Simulation summary

With r2SCAN+rVV10, we obtain for NpH2F4 [P2/m] a magnitude of m_s(Np) with SOC of 2.47 μB and a total spin magnetization with SOC of 2.87 μB per formula unit.
With r2SCAN+U+rVV10, we obtain for TlCoFe2Cl8 [P-1] a magnitude of m_s(Co) with SOC of 2.63 μB, a magnitude of m_s(Fe) with SOC of 3.69 μB and a total spin magnetization with SOC of 6.00 μB per formula unit.
Calculations on Pu3Br3F5 [P-62m] with r2SCAN+U yield a magnitude of m_s(Pu) with SOC of 4.56 μB and a total spin magnetization with SOC of 15.56 μB per formula unit.
With DFT-r2SCAN, we obtain for Fe2Pt9Ga [P4/mmm] a magnitude of m_s(Fe) with SOC of 3.61 μB.
With DFT-r2SCAN, we obtain for Ni8Pt2Si [C2/m] a magnitude of m_s(Pt) with SOC of 0.24 μB and a total spin magnetization with SOC of 4.57 μB per formula unit.
Calculations on Ba2LaUO6 [R-3] with r2SCAN+U yield a magnitude of m_s(U) with SOC of 0.84 μB.
Calculations on TlAg2CaF8 [P2/m] with DFT-r2SCAN yield a magnitude of m_s(Ag) with SOC of 0.32 μB and a total spin magnetization with SOC of 0.96 μB per formula unit.
With r2SCAN+rVV10, we obtain for Na2PaSnTe4 [P2/m] a magnitude of m_s(Pa) with SOC of 0.87 μB and a total spin magnetization with SOC of 0.95 μB per formula unit.
Calculations on Na3NiSn3O8 [R-3m] with r2SCAN+U yield a magnitude of m_s(Ni) with SOC of 1.69 μB.
Calculations on KTlFe2I8 [C2/m] with r2SCAN+U+rVV10 yield a magnitude of m_s(Fe) with SOC of 3.80 μB.
Calculations on TlHgUCl6 [P-31c] with r2SCAN+rVV10 yield a magnitude of m_s(U) with SOC of 1.04 μB.
Calculations on Sr2NiPt4Ga3 [P-4m2] with DFT-r2SCAN yield a magnitude of m_s(Ni) with SOC of 0.31 μB and a total spin magnetization with SOC of 0.27 μB per formula unit.